C in Fd-3m, N on C's site next to Si on C's site, charge 0, Cs symmetry | PBEsol at r2SCAN's lattice | average N–C bond length over 2 bonds to the defect N 1.437 Å